{"compound": "hexagonal AlN", "space_group": "P63mc", "system": "As on Al's site at the I1 stacking fault on (0001), in the q = 0 charge state", "method": "HSE06 on r²SCAN geometries", "remark": "not checked against measurements; a lower structure may be missing", "segregation energy at the site closest to the fault plane (negative = bound) [eV]": -0.276}
{"compound": "gas-phase reaction Si(SiMe3)(NMe2)3 → Si(NMe2)3 + SiMe3", "method": "r²SCAN-D4//PBE0-D3(BJ)", "bond dissociation enthalpy at 298 K [kJ mol⁻¹]": 296.8}
{"compound": "amorphous GeSe2", "system": "reaction Se-Se + HF → Se-F + H-Se of one molecule with one Se-Se bond, at one 2.36 Å bond picked as typical, with the attacked Se bonded to 1 Se and 1 Ge, and the leaving Se to 1 Ge and 1 Se at an angle of 98° to the bond", "method": "r²SCAN+rVV10", "remark": "a learned potential made the glass", "calculated HOMO–LUMO gap at Γ of the initial molecule-free cell [eV]": 1.17, "calculated Γ-point band gap of the supercell in the pre-reaction complex [eV]": 1.16}
{"compound": "beta-Si3N4", "system": "Pt interstitial defect, M_tot = 0 μ_B at q = 0, M_tot = 1 μ_B at q = -1", "method": "HISS", "remark": "one charge is never the lowest (negative U); such values missed their lab check", "lattice relaxation energy in charge state 0, starting from the relaxed structure of charge state -1 [eV]": 1.10, "Huang–Rhys factor in charge state 0, starting from the geometry of charge state -1": 19, "ħΩ (charge 0, 0/-1 configuration coordinate) [meV]": 52, "lattice relaxation energy in charge state -1, starting from the relaxed structure of charge state 0 [eV]": 1.13, "Huang–Rhys factor in charge state -1, starting from the geometry of charge state 0": 19, "ħΩ (charge -1, 0/-1 configuration coordinate) [meV]": 52}
{"compound": "bare Cu(111)", "system": "reaction PhCOOH → C7H5O2* + H* (by C-H scission; PhCOOH = benzoic acid), 0.88 nm² cell", "method": "RPBE//r²SCAN+rVV10", "remark": "not checked against measurements", "reaction energy from the separated reactants to the adsorbed products [eV]": 2.17}
{"compound": "H-covered Si(110)", "system": "neutral N atom on Si's site, A = 1.25 nm² per surface cell", "method": "rev-vdW-DF2//r²SCAN+rVV10", "remark": "r2SCAN+rVV10 missed its lab check; includes a rearrangement of the surface", "segregation energy from the sixth atomic layer to the top atomic layer, negative if favourable [eV]": -1.08, "segregation energy from the 6th to the 2nd atomic layer, negative if favorable [eV]": -0.45, "segregation energy, 6th atomic layer → 3rd atomic layer (negative = favourable) [eV]": 0.04, "energy change on moving the atom from the sixth to the fourth layer [eV]": 0.00}
{"compound": "surface decomposition of N(CH3)3* to CH3N(CH2)CH3* + H* on the Al termination of Al3Ta(110)", "method": "r²SCAN+rVV10//rev-vdW-DF2", "remark": "not checked against measurements", "reaction energy for separately adsorbed reactants and products [eV]": 0.39}
{"compound": "layered hexagonal (held flat) AlN with Ca on 4.17% of the cation sites and Si on 4.17% of the cation sites", "system": "stress-free, one quasi-random Al44Ca2Si2N48 cell", "method": "DFT (PBEsol)", "remark": "not checked against measurements", "unit-cell parameter a [angstrom]": 3.323, "c-axis length [angstrom]": 4.170}
{"compound": "N3≡Ga• dangling bond near the HfO2/GaN(0001) interface", "system": "0.7 Å into the GaN from interface 1, the Ga face, (0001), of GaN against HfO2, total charge +1, reaction: Ga-H + H on an anion → bare Ga + H2", "method": "r2SCAN meta-GGA", "remark": "one path at one site in one model; not checked against measurements", "forward activation energy [eV]": 0.70, "activation energy for the reverse reaction, E_a,r [eV]": 0.31, "reaction energy, ΔE [eV]": 0.38}
{"compound": "pseudomorphic Rh on Mo(100)", "method": "RPBE", "remark": "the same calculation in r2SCAN+rVV10 missed its lab check on wetting; a stack has a lower form in a 2×2 cell", "ΔE_f (ML 2) per atom vs. unstrained bulk metal [eV]": 0.35, "ΔE_f (ML 3) per atom vs. unstrained bulk metal [eV]": 0.30}
{"compound": "gaseous AlPhCl2", "system": "name: dichloro(phenyl)aluminium", "method": "ωB97M-V//ωB97X-D3(BJ)", "ΔE_relax (cation, neutral geometry → cation geometry) [eV]": -0.23}
{"compound": "gas-phase dissociative ionization e⁻ + Ta(NtBu)Br2 → TaBr2⁺ + NtBu + 2 e⁻", "method": "B2GP-PLYP-D3(BJ)//ωB97X-D3(BJ)", "remark": "not checked against measurements", "minimum energy thermochemically required for the reaction at 0 K [eV]": 14.06}
{"compound": "a-Ta2O5 (4.7 OH/nm²)", "system": "reaction [C2H3O2]* + MoO2Cl2 → Cl* + [C2H3O2]MoO2Cl* at a full inhibitor layer of acetic acid (bound by AcOH + OH* → C2H3O2* + H2O; 3.9 per nm²), A = 1.27 nm², P = 10 Pa", "method": "transition-state theory on r²SCAN+rVV10", "remark": "not checked against measurements; a lower path may exist; from a constrained structure, not a true saddle; in the adsorbed product the ligand only bridges to the surface; one patch of a glass that a learned potential made; the product can fall back, so it assumes a further step that takes 1 s; the reference layer relaxed to a lower form; the slab has a lower form; the top may be a constrained point on the way into the layer; with estimated vibrations", "log10 of the net turnover frequency in s⁻¹ at 250 °C, neglecting competing reactions": -6.0, "log10 of the net turnover frequency in s⁻¹ at 400 °C, neglecting competing reactions": -8.0, "log10 of the net turnover frequency in s⁻¹ at 550 °C, neglecting competing reactions": -9.2}
{"compound": "gaseous ReI", "system": "name: rhenium monoiodide", "method": "r²SCAN-D4//ωB97X-D3(BJ)", "remark": "not checked against measurements; a ground state's spin is unsure", "IP_vert [eV]": 7.60, "IE_ad [eV]": 7.45, "adiabatic electron affinity (AEA) [eV]": 1.66}
{"compound": "sublimation Rh2(C5HF6N2)4(MeCN)2(s) → Rh2(C5HF6N2)4(MeCN)2(g) (C5HF6N2 has SMILES FC(F)(F)c1cc(C(F)(F)F)[n-]n1)", "system": "molecular crystal, space group P-1, Z = 1 in the primitive cell", "method": "PBE0-D4//rev-vdW-DF2", "remark": "the same calculation in rev-vdW-DF2 missed its lab check on differences between like compounds", "magnitude of the static lattice energy (vibrations neglected) [kJ mol⁻¹]": 143.7, "ΔH_subl at 298 K (est., static energy less 2RT) [kJ mol⁻¹]": 138.8, "change in D4 dispersion energy on sublimation (static, gas minus crystal) [kJ mol⁻¹]": 159.6}
{"compound": "gas-phase ion-pair formation e⁻ + Mg(NH2)(NEtMe) → Mg(NEtMe)⁺ (rearranged) + NH2⁻ + e⁻", "method": "PBE0-D3(BJ)//ωB97X-D3(BJ)", "remark": "not checked against measurements", "minimum energy thermochemically required for the reaction at 0 K [eV]": 9.55}
{"compound": "one tungsten atom on free-standing monolayer 1H-MoS2 with a vacancy of one molybdenum and all its six sulfur neighbours", "method": "r²SCAN+rVV10", "remark": "not checked against measurements; the empty opening is metastable; assumes that the spin changes freely; leaving the opening costs more; a lower state that displaces an atom of the sheet isn't counted", "penetration barrier through the sheet from the most stable site [eV]": 0.74}
{"compound": "isolated system of one neutral fluorine atom and one neutral scandium atom", "system": "pair energy minus the sum of the isolated-atom energies, lowest state found", "method": "scalar-relativistic r²SCAN", "remark": "not checked against measurements", "E_int at R = 1.5 Å [eV]": -4.383}
{"compound": "gas-phase dissociative electron attachment e⁻ + Ge(OH)(hfac) → Ge(hfac)⁻ + OH", "system": "hfac: hexafluoroacetylacetonato", "method": "ωB97M-V//ωB97X-D3(BJ)", "remark": "not checked against measurements; a ground state's spin is unsure", "minimum energy thermochemically required for the reaction at 0 K [eV]": 2.26}
{"compound": "boron at the Σ13 (31-40)[0001] symmetric tilt boundary of hexagonal close-packed Ru", "system": "areal solute density 1/0.83 nm⁻²", "method": "DFT (PBEsol)", "remark": "only its sign in r2SCAN was checked against measurements", "change in ideal work of separation per segregant atom, Rice-Wang thermodynamic model, segregant at its most favourable site on either fracture surface (negative if embrittling) [eV]": 0.02}
{"compound": "tetragonal Zn2SnO4", "space_group": "P4122", "system": "Hf replacing Zn, at the 4a Wyckoff position with 6 O nearest neighbours, average distance 2.13 Å", "method": "HSE06 hybrid DFT", "remark": "a further charge may be stable", "maximum stable charge state, q_max [e]": 2, "q_min (lowest stable charge state) [e]": 0.00}
{"compound": "amorphous mixed oxide of indium, gallium and zinc in the atomic proportions 1:3:6", "system": "O atom (bonded to 1 In, 1 Ga and 2 Zn; 2.99 Å from the defect) at an O vacancy holding two H (charge +2; as one H on metal and a hydroxyl; the missing O was bonded to 1 In, 1 Ga and 2 Zn; nearest metals Ga at 1.9 Å, Zn at 2.0 Å, Zn at 2.2 Å, In at 3.1 Å and Ga at 3.5 Å)", "method": "r2SCAN meta-GGA", "remark": "such values missed their lab check; a learned potential made the glass", "¹⁷O NMR quadrupolar coupling parameter C_Q [MHz]": -2.21, "η (EFG)": 0.82}
{"compound": "hydroxylated m-HfO2(-111) with terminal and bridging OH coverages of 2.3 and 2.3 nm⁻²", "system": "surface Hf atom (bonded to 6 O, and to F of the adsorbate; 1.9 Å below the adsorbate-free surface's top heavy atom; one of 2 alike) beside intact adsorbed octafluorocyclobutane, θ = 0.76 nm⁻²", "method": "r²SCAN ΔSCF on r²SCAN+rVV10 geometries", "remark": "its lab check passed, but had no case like this; less sure for a transition metal in a compound", "ΔBE(Hf 4f7/2) vs. the substrate peak [eV]": 0.19, "initial-state component of the Hf 4f7/2 binding energy shift with respect to the substrate line [eV]": 0.13, "Hf 4f7/2 XPS shift due to final-state effects, measured from the substrate's own peak [eV]": 0.06}
{"compound": "Si-I", "system": "Al interstitial defect, +2 charge state, S = 1/2, nearly tetrahedral (Td) symmetry", "method": "DD-PBE0 on HSE06 geometries", "summed spin population Σρ(Al) [electrons]": 0.21, "summed spin population Σρ(Si) [electrons]": 0.79}
{"compound": "Ga–Sb bond oxidation in GaCl2(H2O)-SbH2 (GaSb cluster model) by aqueous H2O2", "system": "3 additional explicit water molecules, 1 M etchant, stepwise oxidation", "method": "PBE0-D3(BJ)/SMD//B3LYP-D4", "remark": "this method missed its lab check; B3LYP-D4 and ωB97M-V disagree, so the saddle may be misplaced; the metal has fewer neighbors than in many solids, so may react far more easily than its film; the metal may hold too few waters; ωB97M-V's barriers on metals are below measured ones", "effective activation Gibbs energy at 25 °C (maximum rise above the lowest preceding minimum, reactants included) [kJ mol⁻¹]": 81.6, "log10 of the reaction rate per bond in 1/s from the Eyring equation at 25 °C with 1 M etchant": -1.5}
{"compound": "Y2Si2O7 glass", "system": "reaction Y-O + H2O → Y-OH + H-O of one molecule with one Y-O bond, at one 2.37 Å bond picked as typical, with the attacked Y bonded to 7 O, and the leaving O to 1 Si and 2 Y at angles of 87° and 129° to the bond, at the transition state", "method": "r²SCAN+rVV10", "remark": "a learned potential made the glass; other bonds change too; the attacked bond doesn't fully break", "atoms-in-molecules (AIM) charge on the Y undergoing attack [e]": 2.29, "net atomic charge of the leaving O from Bader analysis [e]": -1.52, "Bader charge on the O atom of the molecule [e]": -1.36, "net atomic charge of the transferred H from Bader analysis [e]": 0.63}
{"compound": "CuSe", "space_group": "Cmcm", "system": "r2SCAN structure, axes a < b < c", "method": "r2SCAN meta-GGA", "(ρ₀λ)_a, constant mean free path [×10⁻¹⁶ Ω m²]": 16.3, "ρ₀λ product along b (constant mean free path approximation) [×10⁻¹⁶ Ω m²]": 18.5, "product of bulk resistivity and electron mean free path for current along c, with constant mean free path [×10⁻¹⁶ Ω m²]": 127, "resistivity-mean free path product ρλ in the constant-λ approximation (from the orientationally averaged conductivity) [×10⁻¹⁶ Ω m²]": 24.3}
{"compound": "underdense amorphous InGaZnO4 of density 5.24 g/cm³", "system": "H on metal at an O vacancy holding two H (charge +2)", "method": "HSE06 on r²SCAN geometries", "remark": "such values missed their lab check, which had only other elements; a learned potential made the glass; some sites include a lasting rearrangement of the glass", "magnitude of the ²H NQCC C_Q, 8-site average [MHz]": 0.070, "smallest ²H NMR quadrupolar coupling magnitude C_Q in a set of 8 sites [MHz]": 0.051, "²H nuclear quadrupole coupling constant C_Q (absolute value, maximum over 8 sites) [MHz]": 0.081, "1σ dispersion in the magnitude of C_Q (e²qQ/h) for ²H over 8 sites [MHz]": 0.011}
{"compound": "amorphous Al2O3 with 7.2 OH per nm²", "system": "reaction HfCp(OMe)3 → Hf(C5H5)(OMe)2* + OMe* (HfCp(OMe)3 = (cyclopentadienyl)trimethoxohafnium), 1.11 nm² cell", "method": "r²SCAN+rVV10", "remark": "one patch of a glass that a learned potential made; the slab has a lower form", "d(Hf–O) of the new bond in the product [angstrom]": 2.38, "d(O–Al) of the new bond in the product [angstrom]": 1.76}
{"compound": "product complex of the gas-phase protolysis Rh(MeCp)(chd) + HCl → Rh(chd)Cl + MeCpH", "system": "singlet; MeCpH: 1-methylcyclopentadiene, chd: 1,3-cyclohexadiene", "method": "ωB97X-D3(BJ)", "separation of the hydrogen and carbon atoms between which the reaction forms a bond [angstrom]": 1.10, "MBO(H–C) for the bond formed during the reaction": 0.93}
{"compound": "perovskite polymorph of KNbO3", "system": "film with -1% equibiaxial strain in the (001) plane, P4mm symmetry, axes a_pc ≤ b_pc, monodomain, cell fully clamped, 0 K", "method": "DFT-LDA", "remark": "the same calculation in r2SCAN+rVV10 missed its lab check; functionals give different space groups; the cell is polar, so this may be a frozen ferroelectric's response; r2SCAN+rVV10 missed a lab check of how strain shifts anatase's soft mode", "polarisation response to a 1 MV/cm field normal to the film, in the more polarisable sense [μC/cm²]": 2.36, "volumetric energy storage density (ESD) at 1 MV/cm across the film thickness in the softer bias polarity [J/cm³]": 1.20}
{"compound": "reaction C2* → 2 C* on Al/Sc-terminated Al3Sc(111) precovered with 13.8 Al per nm²", "system": "in-plane cell area 1.16 nm²", "method": "r²SCAN+rVV10//rev-vdW-DF2", "remark": "the same calculation in rev-vdW-DF2 missed its lab check on clean surfaces' barriers", "barrier height from the adsorbed reactant to the transition state [eV]": 0.31, "activation energy of the reverse reaction from the separately adsorbed products [eV]": 1.53, "ΔE_TS relative to the clean surface (gas-phase reference for both) [eV]": -0.59}